Calculated properties

| formula | space group | case | functional | ε$_{zz}$ (z normal to the (0001) plane) [%] |
|---|---|---|---|---|
| ordered Cd$_{0.5}$Mg$_{0.5}$S | R3m, #160 | (0001) in-plane biaxial strain of +0.5% | PBE | -0.398 |
| Ge$_2$As$_2$Te$_5$ | P$\bar{3}$m1, #164 | (0001) in-plane biaxial strain of -1% | rev-vdW-DF2 | 1.122 |
| YLaCl$_6$ | P$\bar{6}$, #174 | (0001) in-plane biaxial strain of +3% | r2SCAN | -2.834 |
| HgCd$_3$S$_2$Se$_2$ | P3m1, #156 | (0001) in-plane biaxial strain of +1% | r2SCAN | -0.912 |
| TaMoSe$_2$Te$_2$ | P$\bar{6}$m2, #187 | (0001) in-plane biaxial strain of +3.6% | rev-vdW-DF2 | -1.976 |
| hexagonal niobium diboride | - | (0001) in-plane biaxial strain of +2.4% | PBEsol | -1.771 |
| ordered Cd$_{0.5}$Zn$_{0.5}$Te | R3m, #160 | (0001) in-plane biaxial strain of -2% | PBE | 1.369 |
| rhombohedral BiAlO3 | R3c | -0.75% biaxial strain in the (0001) plane | r2SCAN | 0.265 |
| SnSi$_2$ | P3m1, #156 | (0001) in-plane biaxial strain of -2.4% | PBE | 1.173 |
| KPd2O3 | R-3m | -1% biaxial strain in the (0001) plane | PBE | 0.660 |
| Zn$_3$In$_2$S$_6$ | P3m1, #156 | (0001) in-plane biaxial strain of +2.4% | PBE+D3(BJ) | -2.121 |
| MgCd$_3$Zn$_3$Se$_7$ | R3m, #160 | (0001) in-plane biaxial strain of +3% | PBEsol | -2.271 |
| MgHgS2 | R3m | -1.5% biaxial strain in the (0001) plane | r2SCAN | 1.357 |
| W$_2$Mo | P$\bar{3}$m1, #164 | (0001) in-plane biaxial strain of -1.5% | PBEsol | 1.417 |
| TiSiC$_2$ | P6$_3$mc, #186 | (0001) in-plane biaxial strain of -2% | PBEsol | 1.974 |
| PbHfO3 | R3m | -1% biaxial strain in the (0001) plane | PBE | 0.832 |
| Ga4TeSeS2 | P3m1 | -3.6% isotropic strain within the (0001) plane | PBE+D3(BJ) | 2.285 |
| Ca$_5$ZnO$_6$ | P$\bar{6}$m2, #187 | (0001) in-plane biaxial strain of -1.5% | r2SCAN | 0.831 |
| ordered In$_{0.5}$Ga$_{0.5}$S | P$\bar{6}$m2, #187 | (0001) in-plane biaxial strain of +4.5% | PBE+D3(BJ) | -2.884 |
| ordered In$_{0.5}$Ga$_{0.5}$N | P3m1, #156 | (0001) in-plane biaxial strain of -1.2% | PBEsol | 0.724 |
| ordered In$_{0.4}$Ga$_{0.6}$N | R3m, #160 | (0001) in-plane biaxial strain of -1% | PBEsol | 0.526 |
| ordered In$_{0.5}$Ga$_{0.5}$As | R$\bar{3}$m, #166 | (0001) in-plane biaxial strain of +1.6% | PBE | -1.953 |
| MnCoGe | P6$_3$/mmc, #194 | (0001) in-plane biaxial strain of +2% | PBEsol | -0.931 |
| Ta$_3$Nb$_3$CN$_2$ | P3m1, #156 | (0001) in-plane biaxial strain of -2.25% | PBEsol | 1.948 |